formula & case & functional & remark & Fermi energy referenced to the VBM [eV] & doping-induced increase in optical bandgap [eV] & m*$_e$,opt [mₑ] & plasma energy E$_p$ without background dielectric screening [eV] \\
\hline
heavily doped GaAs (F-43m) with 3.12% substitution of Ga by Sn ([Sn] = 6.9×10²⁰ cm⁻³) & periodic neutral impurities, r2SCAN lattice of the undoped host, spin-orbit coupling neglected & LAK on r2SCAN geometries & the same calculation in HSE06 missed its lab check; the sampled k-points may miss some valleys & 1.930 & 0.567 & 0.221 & 2.07 \\